Computed values

| Crystal | Case | Theory | Remark | Result |
|---|---|---|---|---|
| atomic Cl on Si-terminated tetragonal MoSi2(112) with 2.4 (CH3)3CN per nm² preadsorbed | 1.65 nm² of surface per periodic cell | rev-vdW-DF2 | this method missed its lab check on clean surfaces | adsorbate binding energy (negative = attractive) -3.74 eV |
| adsorbed AlI on RhAl(110) (mixed Al/Rh termination, P precoverage 7.9 nm⁻²) | 1.01 nm² of surface per periodic cell | optB88-vdW//rev-vdW-DF2 | the same calculation in rev-vdW-DF2 missed its lab check on clean surfaces; the surface itself rearranges; the layer rearranges into a lower form than its reference; the search may have missed a lower arrangement of the layer | adsorbate binding energy (negative = attractive) -2.28 eV; change in E_ads with respect to the pristine surface (positive = less strongly bound) 0.76 eV |
| adsorbed Al(C2H5)3 on Al3Sc(111) (mixed Al/Sc termination, Br precoverage 6.9 nm⁻²) | 1.16 nm² of surface per periodic cell | RPBE//rev-vdW-DF2 | the same calculation in rev-vdW-DF2 missed its lab check on clean surfaces | adsorbate binding energy (negative = attractive) 0.36 eV |
| Ni(CH2CHCH2)2 adsorbed on Ni-terminated δ-Ni2Si(100) (axes b < a < c) precovered with 2.9 CH2CHCH2 per nm² | 1.05 nm² cell | rev-vdW-DF2 | this method missed its lab check on clean surfaces | adsorbate binding energy (negative = attractive) -0.84 eV; change in E_ads with respect to the pristine surface (positive = less strongly bound) 2.20 eV |
| Ir(acac)3 adsorbed on Ir(111) precovered with 3.7 CH3 per nm² | 1.61 nm² cell, acac: acetylacetonate | r²SCAN+rVV10//rev-vdW-DF2 | the same calculation in rev-vdW-DF2 missed its lab check on clean surfaces | adsorbate binding energy (negative = attractive) -2.36 eV; change in E_ads with respect to the pristine surface (positive = less strongly bound) 0.69 eV |
| (CH3)3CNH2 adsorbed on Mo(110) precovered with 10.7 F per nm² | 1.12 nm² cell | r²SCAN+rVV10//rev-vdW-DF2 | the same calculation in rev-vdW-DF2 missed its lab check on clean surfaces; the layer rearranges into a higher form than its reference, and a lower one may exist; the layer has a lower arrangement that the search missed | adsorbate binding energy (negative = attractive) -1.59 eV; change in E_ads with respect to the pristine surface (positive = less strongly bound) -0.10 eV |
| adsorbed SiCl4 on Si-terminated TaSi2(10-12) carrying 6.5 pre-adsorbed Br per nm² | 1.53 nm² of surface per periodic cell | rev-vdW-DF2 | this method missed its lab check on clean surfaces | adsorbate binding energy (negative = attractive) -0.35 eV; change in E_ads with respect to the pristine surface (positive = less strongly bound) 0.06 eV |
| CoCp2 adsorbed on bare Ta(110) | molecular adsorption, coverage 0.81 nm⁻² | r²SCAN+rVV10 | this method missed its lab check; partly dissociated, with a bond stretched by over 18%; at best metastable, as a reacted form is lower in r2SCAN+rVV10 | electronic adsorption energy ΔE_ads, exothermic negative -5.71 eV |
| NH2 adsorbed on β-Si3N4(0001) with 6.0 Cl and 6.0 NH per nm² | coverage 0.67 per nm², intact | rev-vdW-DF2//r²SCAN+rVV10 | not checked against measurements; at best metastable, as a reacted form is lower in r2SCAN+rVV10 | electronic adsorption energy ΔE_ads, exothermic negative -0.15 eV |
| clean NiO(100) with adsorbed ZrCl4 | molecular adsorption, coverage 0.73 nm⁻² | RPBE-D3//r²SCAN+rVV10 | not checked against measurements; no Hubbard U | electronic adsorption energy ΔE_ads, exothermic negative -2.34 eV |
| HCl adsorbed on Si-terminated IrSi(011) (axes b < a < c) carrying 8.9 preadsorbed Cl per nm² | 1.57 nm² of surface per periodic cell | optB88-vdW//rev-vdW-DF2 | the same calculation in rev-vdW-DF2 missed its lab check on clean surfaces | adsorbate binding energy (negative = attractive) -0.23 eV; change in E_ads with respect to the pristine surface (positive = less strongly bound) 0.13 eV |
| SF6 adsorbed on a free monolayer of h-BN | coverage 0.74 per nm², intact | HSE06-D3//r²SCAN+rVV10 | not checked against measurements | electronic adsorption energy ΔE_ads, exothermic negative -0.20 eV |
| MoCl5 + bare TiN(111) (Ti-terminated) system | molecular adsorption, coverage 1.08 nm⁻² | rev-vdW-DF2 | the same calculation in r2SCAN+rVV10 missed its lab check; at best metastable, as a reacted form is lower in r2SCAN+rVV10 | electronic adsorption energy ΔE_ads, exothermic negative -9.11 eV |
| CoCp2 adsorbed on a free monolayer of WS2 | coverage 0.72 per nm², intact | rev-vdW-DF2//r²SCAN+rVV10 | not checked against measurements; the gap nearly closes, so it's sensitive to the cell and method | electronic adsorption energy ΔE_ads, exothermic negative -0.59 eV |
| hexafluoroacetylacetone (enol) adsorbed on hydroxylated bixbyite In2O3(111), with 3.4 bridging OH per nm² | coverage 0.56 per nm², intact | ωB97M-V//r²SCAN+rVV10 | not checked against measurements; at best metastable, as a reacted form is lower in r2SCAN+rVV10 | electronic adsorption energy ΔE_ads, exothermic negative -1.77 eV |
| Ti(N(CH3)2)2Cl2 adsorbed on Al-terminated Al3Ti(110) precovered with 8.6 Cl per nm² | 1.4 nm² of surface per periodic cell | RPBE//rev-vdW-DF2 | the same calculation in rev-vdW-DF2 missed its lab check on clean surfaces; the surface itself rearranges; may include a further rebuilding of the surface; the layer is metastable | adsorbate binding energy (negative = attractive) 0.31 eV |
| SiH3Cl adsorbed on Ru/Si-terminated CsCl-type RuSi(110) precovered with 6.2 CO per nm² | 0.97 nm² of surface per periodic cell | r²SCAN+rVV10//rev-vdW-DF2 | the same calculation in rev-vdW-DF2 missed its lab check on clean surfaces; it may split as it lands | adsorbate binding energy (negative = attractive) -1.27 eV |
| Co(Me-amd)2 adsorbed on Si-terminated CoSi2(111) precovered with 2.0 Me-amd per nm² | 1.49 nm² cell, Me-amd: N,N'-dimethylacetamidinate | rev-vdW-DF2 | this method missed its lab check on clean surfaces; the layer rearranges into a higher form than its reference, and a lower one may exist | adsorbate binding energy (negative = attractive) -2.45 eV; change in E_ads with respect to the pristine surface (positive = less strongly bound) 1.65 eV |
| SiF3N(CH3)2 on Si/Ti-terminated Ti5Si3(0001) | - | rev-vdW-DF2 | this method missed its lab check; the program warned about an electronic state | adsorbate binding energy (negative = attractive) -2.10 eV; formation energy w.r.t. CH4(g), NH3(g), SiH4(g), HF(g) and H2(g) -4.68 eV |
| Ta(NtBu)(NEt2)3 adsorbed on Si(100)-(2×1), with one F on each dimer atom | molecular adsorption, coverage 0.42 nm⁻² | rev-vdW-DF2//r²SCAN+rVV10 | not checked against measurements; at best metastable, as a reacted form is lower in r2SCAN+rVV10 | electronic adsorption energy ΔE_ads, exothermic negative -0.80 eV |
| AlI3 adsorbed on an Al/Ni-terminated NiAl(110) slab already carrying 1.2 iPr-amd per nm² | 1.64 nm² cell, iPr-amd: N,N'-diisopropylacetamidinate | optB88-vdW//rev-vdW-DF2 | the same calculation in rev-vdW-DF2 missed its lab check on clean surfaces; a bond is so stretched that an adsorbate may be little more than its pieces; an adsorbed state may be short-lived; it may split as it lands | adsorbate binding energy (negative = attractive) -1.81 eV |
| silylating agent trimethylchlorosilane adsorbed on unpassivated gold (111) | molecular adsorption, coverage 0.86 nm⁻² | rev-vdW-DF2 | the same calculation in r2SCAN+rVV10 missed its lab check; the real surface's reconstruction is left out | electronic adsorption energy ΔE_ads, exothermic negative -0.46 eV |
| OCHCHCO adsorbed on Rh(100) | - | rev-vdW-DF2 | this method missed its lab check | adsorbate binding energy (negative = attractive) -2.95 eV; formation energy (gas-phase references: H2O, CH4, H2) 3.04 eV |
| HNMe2 adsorbed on fluorinated bixbyite Y2O3(111), with 9.3 F per nm² | molecular adsorption, coverage 0.52 nm⁻² | HSE06-D3//r²SCAN+rVV10 | not checked against measurements; one of several forms of this termination | electronic adsorption energy ΔE_ads, exothermic negative -1.15 eV |